At the MACE-MPA-0 (machine-learned potential) level, BaN3Ru [Cmcm] shows a minimum optical phonon frequency ω_min at the Γ point (imaginary modes negative) of 56.86 cm-1.
At the GGA-PBEsol level, FeRhRu2 [I-4m2] (remark: not the ground state; without LO-TO splitting) shows a top zone-centre optical mode of 234 cm-1.
According to r²SCAN, C5FeSe5 [C2/c] (remark: doubtful: it includes the strain energy of another functional's geometry) has a formation energy from the elements of 0.96 eV atom⁻¹.
At the HSE level, Mo5W2 [I4/mmm] shows an electronic DOS in a window of about ±0.2 eV centered on the Fermi energy of 0.410 states/eV per atom.
At the GGA-PBEsol level, TiCo7 [P-6m2] (+0.75% biaxial strain in the (0001) plane) (remark: doubtful) shows a computed VBM–CBM gap of 0.00 eV.
According to PBEsol+D3, Cd6S2Se3Te [Pm] (+1.6% uniaxial deformation along [001], cell otherwise fixed) has a harmonic mean of the directional hole effective masses of 0.175 m0.
According to HISS, In7Pb5 [Pmm2] (+2.25% biaxial strain in the (001) plane) has a mean atomic volume of 28.7 Å3/atom.
At the HSE level, Sr2CaMgCl8 [Cmmm] shows a mass per unit volume of 2.467 g/cc and an avg. NN distance r_NN of 2.641 Å.
At the WC level, MoP [P63/mmc] (+2% biaxial strain in the (0001) plane) shows an electronic DOS in a window of about ±0.2 eV centered on the Fermi energy of 0.427 states/eV per atom and an average Fermi velocity of 5.792 10⁵ m/s.
At the r²SCAN level, HfN3NbZr [P3m1] shows a mean atomic volume of 11.5 Å3/atom.
At the r²SCAN level, BaLa2Co [R-3m] (remark: without LO-TO splitting) shows a top zone-centre optical mode of 140 cm-1.
At the GGA-PBEsol level, CGaW2 [R3m] shows an elastic modulus C13 of 219.8 GPa, an elastic modulus C33 of 366.1 GPa, an elastic modulus C44 of 140.2 GPa, a ν (Hill average) of 0.314, a longitudinal wave speed c_L in a polycrystal of 4.856 km s⁻¹ and a speed of sound (shear waves, polycrystal) of 2.530 km s⁻¹.